First-principles data

crystal & system & theory & remark & shortest bond from adsorbate As to surface Mo [Å] \\
\hline
AsH3 adsorbed on bare Mo(110) & coverage 0.89 per nm², intact & rev-vdW-DF2 & at best metastable, as a reacted form is lower in r2SCAN+rVV10 & 2.60 \\